DFT results

Na3Sm2SbTe6 (C2/m)
functional: r²SCAN+rVV10
hole effective mass m_h* at 9° from [100]: 0.65 m₀
hole effective mass along b: 1.0 m₀
hole effective mass m_h* at 9° from the (001) normal: 2.9 m₀

Na₂LaBiO₄ (P2/m)
functional: DFT-r2SCAN
effective hole mass along a direction tilted 6° from the c axis: 0.56 m₀
hole effective mass along b: 2.2 m₀
m* of holes at 6° from the normal to (100): 5.3 m₀

C₁₁H₁₂O₅ (Cc)
functional: r²SCAN+rVV10
hole effective mass m_h* at 18° from the (001) normal: 5.9 m₀
hole effective mass m_h* at 18° from [100]: 21 m₀

SrPdIrO₆ (P3̄1c)
functional: DFT-r2SCAN
effective hole mass parallel to the ab plane: 2.7 m₀

ZnTiAs₂O₆ (Cm)
functional: DFT-r2SCAN
hole effective mass m_h* at 2° from [100]: 4.2 m₀
hole effective mass along b: 10 m₀
hole effective mass m_h* at 2° from the (001) normal: 26 m₀

BaCaZr₈(PO₄)₁₂ (P1̄)
functional: DFT-r2SCAN
hole effective mass at 17° from the b axis: 26 m₀
effective hole mass 14° away from the [11̄1̄] direction: 36 m₀
m* of holes at 25° from the normal to (100): 39 m₀

MgZnSe2 (P-4m2)
functional: r²SCAN+rVV10
effective hole mass parallel to the ab plane: 0.90 m₀
hole eff. mass (c direction): 1.0 m₀

Pb3(AsO4)2 (R-3m)
functional: DFT-r2SCAN
effective hole mass parallel to the ab plane: 2.6 m₀
hole eff. mass (c direction): 1.3 m₀

PuBr3 (C2/m)
functional: r²SCAN+rVV10
hole effective mass along b: 4.2 m₀
hole effective mass m_h* at 44° from [100]: 12 m₀
hole effective mass m_h* at 44° from the (001) normal: 19 m₀

Li3LuBr6 (C2/c)
functional: r²SCAN+rVV10
effective mass of holes along c*: 1.1 m₀
hole effective mass along b: 3.2 m₀
hole mass along the a-axis: 3.4 m₀

PbZnTi₂O₆ (C2/c)
functional: DFT-r2SCAN
hole effective mass m_h* at 10° from the (001) normal: 4.9 m₀
hole effective mass along b: 7.3 m₀
hole effective mass m_h* at 10° from [100]: 9.5 m₀

AgGaTeSe (Cc)
functional: r²SCAN+rVV10
hole effective mass m_h* at 22° from the (001) normal: 0.20 m₀
hole effective mass along b: 0.66 m₀
hole effective mass m_h* at 22° from [100]: 0.78 m₀

K₂NaUTe₄ (P2/m)
functional: r²SCAN+rVV10
hole effective mass m_h* at 10° from the (001) normal: 2.2 m₀
hole effective mass along b: 3.1 m₀
hole effective mass m_h* at 10° from [100]: 4.1 m₀

Ti₂I₃Cl₃ (Amm2)
functional: r²SCAN+U+rVV10
hole mass along the a-axis: 1.2 m₀
hole eff. mass (c direction): 6.2 m₀
hole effective mass along b: 46 m₀

RbCa₂NpO₆ (R3)
functional: DFT-r2SCAN
effective hole mass parallel to the ab plane: 9.1 m₀
hole eff. mass (c direction): 7.5 m₀

Ca₃Th₂HfP₆ (C2/m)
functional: DFT-r2SCAN
hole mass along the a-axis: 0.40 m₀
hole effective mass along b: 0.41 m₀
effective mass of holes along c*: 0.71 m₀